Within SevenNet-l3i5 (machine-learned potential), Pd3Ni5 (space group Cmmm) is found to have a lowest zone-center optical phonon frequency (negative if imaginary) of 83.39 1/cm.

Within WC, Li4Zn3 (space group R-3m) (started as C2/m) is found to have a lowest zone-center optical phonon frequency (negative if imaginary) of 102.1 1/cm.

Lu3AlO (space group Pm-3m) was studied in DFT-r2SCAN, where its lowest zone-center optical phonon frequency (negative if imaginary) equals 94.16 1/cm.

Ac2NOCl (space group P3m1) was studied in SG4, where its lowest zone-center optical phonon frequency (negative if imaginary) equals 83.13 1/cm.